Crystal	Symmetry	Theory	Result
Ba2La3S6	C2/m	r2SCAN+rVV10	mean Bader charge (Ba) 1.42 e; mean Bader charge (La) 1.85 e; mean Bader charge (S) -1.40 e
Ti6Al2N	I4/mmm	r2SCAN	mean Bader charge (Ti) 0.78 e; mean Bader charge (Al) -1.33 e; mean Bader charge (N) -2.02 e